DFT results

Within r2SCAN meta-GGA, Y3Ag3Zn8 (Immm, orthorhombic) (remark: metallic, and in good metals electrons carry most of the heat) is found to have a B/G of 2.40, a P-wave velocity VP of 4.32 km/s, a transverse sound velocity of 2.24 km/s, a Debye-averaged speed of sound of 2.50 km/s, a Debye temperature (ΘD) of 283 K and an amorphous limit of the lattice thermal conductivity of 0.71 W/m-K. Within r2SCAN meta-GGA, MnZn2Ga (I4/mmm, tetragonal) is found to have a mean Mn Bader volume of 13.0 Å³, a mean Zn Bader volume of 14.2 Å³ and a mean Ga Bader volume of 15.9 Å³.